Calculations on open-framework Si (Si24) ((001) in-plane biaxial strain of -0.75%) with DFT-PBE yield a strain-induced change in total energy of 1.475 meV atom⁻¹ and an average in-plane stress (tensile positive) of -1.426 GPa.

Experimentally, FeLaO3 (Pnma) has an ordered moment of 4.6 μB (for Fe). Calculations on cubic FeLaO$_3$ (space group #221) with DFT-r2SCAN yield an electronic density of states near the Fermi level (within about 0.2 eV) of 0.328 states/eV per atom, a spin polarisation of the electronic states near the Fermi level of -41.79 % and a largest local magnetic moment (spin contribution) of 3.349 μB.

Calculations on trigonal VGaO$_4$ (space group #152) with PBE+U yield a magnetic moment per atom of 0.00 Bohr magnetons per atom.

With DFT-PBE, we obtain for rhombohedral PdCo (space group #166) an a of 2.680 Å, a c-axis length of 12.88 Å, a ρ of 10.28 g/cm3 and an avg. NN distance r$_{NN}$ of 2.646 Å.